Simulation summary

LiCuSc₂S₄ in #121 / optB88-vdW / electron band mass 1.45 m0
K₂Li₄LaAcAs₄ in #12 / PBEsol (remark: doubtful) / static ε_r 20.6
TiPtCuIn in #216 / HSE06 / lowest ω_opt(Γ) (< 0 if imaginary) 99.45 cm^-1
Sn₂Pb₃Si₃ in #35, under biaxial strain of +0.5% in the (001) plane / r2SCAN / longest center-to-vertex distance in the Si coordination polyhedron 2.726 angstrom / strain perpendicular to the (001) plane -0.539 %
Mg₄Mn₄Si₃Ge in #107 / r2SCAN (remark: not the ground state; doubtful: the cells may be in different spin or electronic states, so their differences needn't come from the stated change) / magnetization M 0.83 μ_B/atom
MoNi2 in Fd-3m, on the lattice of NbNi2 / r2SCAN / magnetization M 0.59 μ_B/atom
InSbO₂ in #194 / HSE06 / mean atomic volume 15.8 Å³/atom
ScInN2 in I41/amd / PBEsol / theoretical electronic band gap 1.53 eV
CdMg₃S₄ in #25 / HSE12 / theoretical minimum vertical band gap 4.010 eV
Y2FeZnC in P4/mmm, +2.4% uniaxial strain along [110] / PBEsol / N(E) within ~0.2 eV of E_F 0.420 states/eV per atom / total energy per atom referenced to zero strain 3.310 meV atom⁻¹ / σ (uniaxial, tension positive) 2.578 GPa
Pb₅Ge₂S₅Se₂ in #160 / SCAN+rVV10 / theoretical minimum vertical band gap 0.593 eV
Al₂PBi in #122 / mBEEF / hole conductivity effective mass (directional harmonic mean) 0.265 m0
CaNiSi in #129 / r2SCAN / ρ_calc 3.820 g/cc / average distance from each atom to its closest neighbor 2.542 angstrom / a-axis lattice constant 4.080 angstrom / c-axis length 6.625 angstrom / mean distance between the silicon site and the 4 closest atoms 2.331 angstrom
BaAu₂O₄ in #88 / r2SCAN+D3(BJ)-ATM / theoretical minimum vertical band gap 1.909 eV
ScZrCuZn in #99 / HSE06 / theoretical electronic band gap 0.00 eV
Mg₂Ge₂P₃N in #5 / r2SCAN / arithmetic mean of the Voigt and Reuss shear moduli 41.43 GPa / Hill-averaged Young's modulus 107.0 GPa / maximum zone-centre vibrational frequency of the computational cell 596.7 cm^-1 / mixing enthalpy with respect to I4̄2d MgGeP₂ and I4̄2d MgGeN₂ 80.42 meV atom⁻¹ / Poisson's ratio from the Hill-averaged bulk and shear moduli 0.291 / polycrystalline longitudinal elastic wave velocity v_l 6.504 km s⁻¹
Sn₄CGe₃ in #156 / GFN1-xTB (tight binding) / lowest ω_opt(Γ) (< 0 if imaginary) 11.58 cm^-1
ScTa₃Nb₄ in #123 / PET-OMat-S (machine-learned potential) / arithmetic mean of the Voigt and Reuss shear moduli 17.85 GPa / Hill-averaged Young's modulus 51.41 GPa / second-order elastic constant C11 170.1 GPa / second-order elastic constant C12 138.0 GPa / second-order elastic constant C13 126.2 GPa / second-order elastic constant C33 173.1 GPa
HfZrMoRh in #99 / PBEsol / product of resistivity and electron mean free path, averaged over directions 10.75 10⁻¹⁶ Ω m² / basal-plane ρλ 9.969 10⁻¹⁶ Ω m² / ρλ figure of merit for c-axis transport 12.75 10⁻¹⁶ Ω m² / Poisson's ratio from the Hill-averaged bulk and shear moduli 0.354 / polycrystalline longitudinal elastic wave velocity v_l 4.797 km s⁻¹ / speed of sound (shear waves, polycrystal) 2.283 km s⁻¹
CaYCu₂Ga₄ in #38 / PET-OMat-S (machine-learned potential) / arithmetic mean of the Voigt and Reuss shear moduli 34.84 GPa / Hill-averaged Young's modulus 89.13 GPa / Poisson's ratio from the Hill-averaged bulk and shear moduli 0.279 / polycrystalline longitudinal elastic wave velocity v_l 4.323 km s⁻¹ / speed of sound (shear waves, polycrystal) 2.394 km s⁻¹ / Debye temperature from elastic wave velocities 301.5 K
LiSc2TaO6 in R3 / PBEsol (remark: doubtful) / electron band mass 3.12 m0
Ca₄As₂HI in #166 / r2SCAN / hole conductivity effective mass (directional harmonic mean) 0.982 m0
TaNbCo₂Si₂ in #115, under biaxial strain of +0.75% in the (001) plane / r2SCAN / a-axis lattice constant 3.986 angstrom / c-axis length 5.568 angstrom / ρ_calc 8.408 g/cc / average distance from each atom to its closest neighbor 2.431 angstrom / minimum first-shell distance around Ta 2.431 angstrom / longest center-to-vertex distance in the Ta coordination polyhedron 2.431 angstrom
MgCu₂SnSe₄ in #111 / MS-PBEl / mean atomic volume 24.3 Å³/atom
TiRh5 in Cmmm / PBEsol+DMFT / theoretical electronic band gap 0.00 eV
indium sulfide in #167, under biaxial strain of -2% in the (112̄0) plane / PBEsol / theoretical electronic band gap 0.56 eV [experimental value: unstrained In2S3 (I41/amd): band gap 2.1 eV]
Ga₅P₂As₃ in #5 / PBEsol / lowest ω_opt(Γ) (< 0 if imaginary) 93.10 cm^-1
YScSi in #129 / PBEsol / mean atomic volume 22.1 Å³/atom
chalcopyrite zinc silicon nitride, under biaxial strain of +2% in the (110) plane / r2SCAN / lowest ω_opt(Γ) (< 0 if imaginary) 175.5 cm^-1 / ⟨ε_∞⟩ 4.914 / mean long-wavelength refractive index 2.217 [experimental value: ZnSiN2 (Pna21): refractive index 2.179 (film, at 676.4 nm, in the basal plane, TE min guided mode, assumed to be n_x)]
Sc₂PBi in #194, 0.5 GPa / LDA / N(E) within ~0.2 eV of E_F 0.534 states/eV per atom
YPt₂Ga₃ in #191 / r2SCAN / ρ_calc 10.93 g/cc / average distance from each atom to its closest neighbor 2.695 angstrom / a-axis lattice constant 5.342 angstrom / c-axis length 4.230 angstrom / mean distance between the platinum site and the 6 closest atoms 2.618 angstrom
Cu2HgPbS4 in I-42m / HSEsol / theoretical electronic band gap 0.00 eV